Computed values

[r2SCAN] intermetallic NiCu2 (P-3m1): density of states within about 0.2 eV of the Fermi level = 0.566 states/eV per atom, mean Fermi velocity = 5.005 10⁵ m/s
[HSE06+D3(BJ)] ordered Sb2Te0.5Se2.5 (Cm): formation energy = -0.24 eV/atom
[PBEsol] intermetallic TiTaAgAl (Pmmm) (remark: doubtful: it relaxed to a cell whose proportions differ from the given one's by over 8%): density of states within about 0.2 eV of the Fermi level = 0.925 states/eV per atom, mean Fermi velocity = 3.763 10⁵ m/s, shear modulus (Hill average) = 42.13 GPa, Young's modulus (Hill average) = 115.4 GPa, Drude plasma energy (mean over directions) = 5.079 eV, resistivity times mean free path, ρλ (mean over directions) = 8.340 10⁻¹⁶ Ω m²
[HSE06] cadmium mercury zinc selenide (CdHg2Zn2Se5) (R3m), +3.6% biaxial strain in the (0001) plane: calculated smallest direct gap = 0.774 eV
[PBEsol] Ag2InBSe4 (I-4): hole mass (harmonic mean over directions) = 0.611 m_e, shear modulus (Hill average) = 15.94 GPa, Young's modulus (Hill average) = 44.26 GPa, elastic constant C11 = 85.09 GPa, elastic constant C12 = 57.33 GPa
[HSE06] WPt2 (Immm), +2% biaxial strain in the (001) plane: lowest optical phonon at the zone centre (negative if imaginary) = 101.8 cm⁻¹
[LDA] Cs2CaTe2 (Ibam): volume = 45.4 Å³/atom
[optB88-vdW] ordered Sc0.8Ga0.2N (Immm): hole mass (harmonic mean over directions) = 0.410 m_e